When LiC₂O₂ (C2/m) (-1% biaxial strain in the (010) plane) is calculated with HSE06 hybrid DFT, the lowest q = 0 optical phonon frequency ν_opt (minus sign if imaginary) is 88.69 cm^-1.

When cadmium selenide (Fm-3m) is calculated with HSE06 hybrid DFT (remark: doubtful), the computed VBM–CBM gap is 0.55 eV. Experimentally, CdSe (P63mc) has a band gap of 1.8 eV (0 K).

When Eu₂BiSb₂ (Immm) is calculated with MACE-MPA-0 (machine-learned potential) (remark: without LO-TO splitting), the ω_max(Γ) is 120 cm^-1.

When Ni₅Al₃ (Cmmm) (+2% biaxial strain in the (100) plane, other dimensions held) is calculated with HSE06 hybrid DFT, the average DOS within approximately ±0.2 eV of the Fermi level is 0.341 states/eV per atom, the strain energy Es is 10.62 meV per atom and the average in-plane stress (tensile positive) is 7.175 GPa.

We ran r2SCAN meta-GGA on SrAgGe3 (I4mm) and found that its ρph(300 K) in the ab plane is 21.54 μΩ·cm, its phonon-induced electrical resistivity in the c direction at 300 K is 175.3 μΩ·cm, its dimensionless electron–phonon coupling λel-ph is 0.690 and its electron mean free path (EMFP) at 300 K is 6.817 nm.

When HgB₂C₈N₈ (P-3m1) (+3% biaxial strain in the (0001) plane) is calculated with PBEsol0, the computed VBM–CBM gap is 7.26 eV.

When Sr2ZnSbBi (Pmmn) is calculated with PET-OMAD-S+D3(BJ) (machine-learned potential), the modulus of rigidity (Hill average) is 19.12 GPa, the E_Hill is 49.33 GPa, the Poisson's ratio from the Hill-averaged bulk and shear moduli is 0.290, the longitudinal wave speed cL in a polycrystal is 3.196 km s⁻¹, the transverse elastic wave velocity in the polycrystal is 1.739 km s⁻¹ and the Debye temperature from elastic constants is 185.8 K.

When SrPdH₄ (Immm) (+4.5% shear strain between [001] and [100]) is calculated with DFT (PBEsol), the strain energy Es is 0.921 meV per atom and the tangential stress is 0.554 GPa.

We ran HSE06 hybrid DFT on Nb₃W₅ (Im-3m) and found that its average DOS within approximately ±0.2 eV of the Fermi level is 0.436 states/eV per atom.

We ran PET-MAD-S 1.6 (machine-learned potential) on Rb₂ZnF₆ (Fm-3m) (on the lattice of Rb2HgF6) (remark: without LO-TO splitting) and found that its ω_max(Γ) is 490 cm^-1.

We ran DFT (PBEsol) on TeSe₃O (P1) (+1% biaxial strain in the (010) plane) and found that its V/N is 24.4 Å³ per atom.

When Be3HgZn2Te6 (P3m1) is calculated with DFT (PBEsol) (remark: without LO-TO splitting), the ω_max(Γ) is 483 cm^-1.